Simulation summary

Task: estimate the r2SCAN meta-GGA result for AlB₂P₂As (space group Imm2, #44) (at 5 GPa).
Answer: lowest optical phonon at the zone centre (negative if imaginary) 120.1 cm⁻¹

Task: estimate the HSE06 hybrid DFT result for NaInZrF₆ (space group P312, #149).
Answer: energy of formation -3.22 eV/atom

Q: What does HSE06 hybrid DFT give for K2NiF4-type Ca2SiO4 (space group I4/mmm)?
A: The lattice constant a is 3.570 Å, the lattice constant c is 11.65 Å, the density is 3.852 g/cm³, the mean distance to the nearest neighbour is 1.944 Å and the mean distance from Si to its 6 nearest neighbours is 1.791 Å.
In the lab, it shows a = 3.564, c = 11.66 Å (α_HP). In the lab, Ca2SiO4 (larnite (β), P21/c) shows a density of 3.28 g/cm³ (measured specific gravity).

Q: What does HSE06 hybrid DFT give for HgGaAsTe (space group Cm, #8)?
A: The calculated band gap is 0.00 eV.

Q: What does r2SCAN meta-GGA give for CdHg4S4Se (space group R3m)?
A: The lattice constant a is 4.223 Å, the lattice constant c is 51.64 Å, the density is 7.006 g/cm³ and the mean distance to the nearest neighbour is 2.572 Å.

Q: What does r2SCAN meta-GGA give for Cu₂SnS₃ (space group Imm2, #44)?
A: The lowest optical phonon at the zone centre (negative if imaginary) is 65.19 cm⁻¹.

Q: What does TM give for ZrNi₂Si₂ (space group I4/mmm, #139) (+2.4% biaxial strain in the (001) plane)?
A: The calculated band gap is 0.00 eV.

Q: What does PET-MAD-S 1.6 (machine-learned potential) give for MgCdTeS (space group Pm) (+1.8% shear strain between [001] and [010])?
A: The lowest optical phonon at the zone centre (negative if imaginary) is 27.58 cm⁻¹.

Q: What does GGA-PBEsol give for Be₃Zn₂Se₅ (space group R3m, #160)?
A: The volume is 19.0 Å³/atom.

Q: What does N12-SX give for ordered In₀.₇₅Ga₀.₂₅Se₀.₅S₀.₅ (space group R3m, #160)?
A: The calculated band gap is 1.60 eV.

Q: What does r2SCAN meta-GGA give for TaTiWSi₆ (space group Fmm2, #42)?
A: The energy of formation is -0.36 eV/atom.

Q: What does r2SCAN meta-GGA give for Cs₂CuAgPo₂ (space group P-4m2, #115)?
A: The density is 6.427 g/cm³, the mean distance to the nearest neighbour is 3.224 Å, the mean distance from Ag to its 4 nearest neighbours is 2.943 Å and the mean distance from Cu to its 4 nearest neighbours is 2.943 Å.

Task: estimate the optB88-vdW result for LaNaOS (space group P4/nmm, #129).
Answer: lowest optical phonon at the zone centre (negative if imaginary) 70.59 cm⁻¹

Q: What does r2SCAN+rVV10 give for SnSc₄S₇ (space group P-3m1, #164)?
A: The lowest optical phonon at the zone centre (negative if imaginary) is 19.98 cm⁻¹.

Q: What does DFT-LDA give for K₂H₂Se (space group C2/c, #15)?
A: The volume is 20.5 Å³/atom.

Task: estimate the optB88-vdW result for BaSrSbI (space group R3m, #160).
Answer: volume 43.3 Å³/atom